DFT results

[r²SCAN ΔSCF on HSE06 geometries] Al2O3/Al0.25Ga0.75N(0001), Ga atom (bonded to 3 N at 1.93 to 1.95 Å and 1 O at 1.94 Å; bonded to the added O; 1.6 Å into the Al0.25Ga0.75N from the interface at the N face (000-1) of Al0.25Ga0.75N) at an N dangling bond (backed by two Ga and one Al) with O in place of the N (charge 0; 1.2 Å into the Al0.25Ga0.75N from the interface at the N face (000-1) of Al0.25Ga0.75N) in a stack (remark: atoms' shifts narrowly missed their lab check; one small model of the interface; the glass has partly ordered): core-level Ga 2p binding-energy shift (relative to the mean line inside the Al0.25Ga0.75N without the defect) = 0.33 eV
[rev-vdW-DF2] Ti(CH3CH(CH3)O)4 adsorbed on Si-terminated C54-TiSi2(111) precovered with 4.4 I per nm², 1.82 nm² cell (remark: a rough estimate, and no saddle; the path's top lies elsewhere): energy to press the molecule through the layer, relative to the gas = 1.07 eV
[rev-vdW-DF2] single Ag adatom on bare CoSi2(111), ending in a Si-Co-Si trilayer (remark: the same calculation in r2SCAN+rVV10 missed its lab check on barriers): hopping diffusion barrier in the easiest direction = 0.395 eV
[r²SCAN+rVV10] ZrCl4 adsorbed on fluorinated hexagonal La2O3(0001), with 15.0 F per nm², coverage 0.83 per nm², intact (remark: one of several forms of this termination; the surface is metastable, as it has a lower form; a bond of the surface opens): shortest bond from adsorbate Cl to surface La = 2.96 Å, shortest bond from adsorbate Zr to surface F = 2.13 Å, largest change in Zr-Cl bond length on adsorption = 0.288 Å
[r²SCAN on HSE06 geometries] tetragonal rutile SnO2, ruthenium-on-tin substitution, charge 0, spin 1, about D2h symmetry, nucleus: O with 3 Sn at 2.05 to 2.06 Å, 3.81 Å from the atom with the most spin, mean of 4 alike: quadrupole coupling eQVzz/h of ¹⁷O = 6.28 MHz, net spin on the atom (in its Voronoi cell) = 0.002 electrons
[LAK on r²SCAN geometries] amorphous InGaZnO_x (In/Ga/Zn molar ratio 1/3/2), In atom (bonded to 5 O; to 6 O without the defect; 3.11 Å from the defect) at interstitial H (charge +1; as a hydroxyl; nearest metals Ga at 2.4 Å, Ga at 2.5 Å, Ga at 2.5 Å, Zn at 2.6 Å and In at 3.1 Å) (remark: such values missed their lab check, which had only other elements; a learned potential made the glass): quadrupole coupling C_Q of ¹¹⁵In = -357 MHz
[rev-vdW-DF2//r²SCAN+rVV10] clean GaAs(001)-c(4×4)β, strained by +3.0% in its plane, neutral Al atom on Ga's site, 1.35 nm² cell (remark: r2SCAN+rVV10 missed its lab check): segregation energy from the ninth atomic layer to the third atomic layer (negative if favourable) = 0.05 eV, segregation energy from the ninth atomic layer to the fifth atomic layer (negative if favourable) = 0.00 eV, segregation energy from the ninth atomic layer to the seventh atomic layer (negative if favourable) = 0.00 eV
[RPBE//rev-vdW-DF2] reaction Co(tmeda)Cl2* → Co(tmeda)Cl* + Cl* on Co/Si-terminated CoSi(100) precovered with 3.8 I per nm², 1.56 nm² cell, tmeda: tetramethylethylenediamine (remark: the search may have missed a lower arrangement of the layer; the clean surface was searched harder than the layer; it binds differently on the clean surface): energy of the transition state less that on the clean surface, both relative to the gas = 1.56 eV
[r²SCAN on r²SCAN+rVV10 geometries] silanol-terminated SiO2 (α-cristobalite, (101) face) with 4.9 single ≡Si–OH sites per nm², adsorbed product of the step O-Sb(OEt)2* + Te(SiMe3)2 → O-Sb(OEt)(Te(SiMe3))* + SiMe3(OEt) (earlier: Sb(OEt)3 binds at O-H and loses OEt as EtOH), coverage 0.61 per nm² (remark: the product may have lower forms): shift of the vacuum level by the adsorbate (relative to the adsorbate-free surface) = -0.49 eV
[r2SCAN] O interstitial in amorphous In2O3, at a site where it rests at charge 0 as a peroxide ion, with O bonded to In at 2.17 Å, In at 2.46 Å, In at 2.46 Å, and O bonded to In at 2.12 Å, In at 2.22 Å (remark: a learned potential made the glass; not checked against measurements, and a related check on crystals missed; a single hole may be bound too weakly; one site in one model; may include the glass's own relaxation; includes a lasting rearrangement of the glass): effective correlation energy U = -0.09 eV
[HSE06 on r²SCAN geometries] amorphous Ga2O3, O atom (bonded to 3 Ga; 2.72 Å from the defect) at an O vacancy (charge +2; the missing O was bonded to 2 Ga; nearest metals Ga at 2.5 Å, Ga at 2.9 Å, Ga at 3.2 Å, Ga at 3.4 Å and Ga at 3.6 Å) (remark: such values missed their lab check; a learned potential made the glass; includes a lasting rearrangement of the glass): quadrupole coupling C_Q of ¹⁷O = 7.18 MHz
[rev-vdW-DF2] OH-functionalized Si(111) surface with one group bonded to each top-layer Si, band of the Si-O stretch of OH bonded to Si (one mode per cell), 1.2 nm² cell (remark: not checked against measurements; an idealized termination): infrared intensity (per cell, field normal to the surface) = 300 km/mol
[r²SCAN+rVV10] ferroelectric o-phase (Pca21) Hf0.5Zr0.5O2 (001) layer between two grounded W (110) contacts, 8 cation planes thick, ordered alloy, bcc W strained to fit the film, abrupt single-domain model, polarization counted from cubic fluorite, with Mo in place of all the outermost cations and 1 O added for each outermost cation at its top interface, polarized toward the top interface, planes counted from the interface that the polarization points away from (remark: not checked against measurements): mean cation Bader charge in cation plane 1 = 2.45 e, mean cation Bader charge in cation plane 2 = 2.67 e, mean cation Bader charge in cation plane 3 = 2.67 e, mean cation Bader charge in cation plane 4 = 2.67 e, mean cation Bader charge in cation plane 5 = 2.67 e, mean cation Bader charge in cation plane 6 = 2.67 e
[r²SCAN+rVV10//rev-vdW-DF2] the reaction Rh(C2H4)2(Cp)* → Rh(C2H4)(Cp)* + C2H4* on Rh(211) precovered with 11.2 H per nm², 1.78 nm² cell (remark: the same calculation in rev-vdW-DF2 missed its lab check on clean surfaces' barriers; the slab's lower magnetic state isn't used; further bonds break past the saddle): energy of the transition state relative to the gas-phase reactant = -2.89 eV
[optB86b-vdW on r²SCAN geometries] ZrSi2 [Cmcm, #63], vacancy-mediated chromium diffusion, on Zr's site, paired with a vacancy of Zr, axes c < a < b, rich limits set by the pure elements or spontaneous vacancies, ignoring other compounds (remark: the same calculation in r2SCAN missed its lab check; may not be converged with the cell's size; an upper bound; diffusion in real samples may be far faster): activation energy of diffusion with equilibrium vacancies (Zr-rich) = 7.31 eV, activation energy of diffusion with equilibrium vacancies (Si-rich) = 5.30 eV
[LAK on r²SCAN geometries] bulk ZnTe (F-43m) in which 1.56% of the tellurium sites are occupied by phosphorus (impurity density 2.8×10²⁰ cm⁻³), periodic array of neutral dopants, at the undoped r2SCAN+rVV10 lattice, no spin-orbit coupling (remark: the same calculation in HSE06 missed its lab check): rise of the absorption edge (undoped host with as many holes in rigid bands) = 0.192 eV, optical effective mass (undoped host with as many holes in rigid bands) = 0.517 m_e, unscreened plasma energy (undoped host with as many holes in rigid bands) = 0.861 eV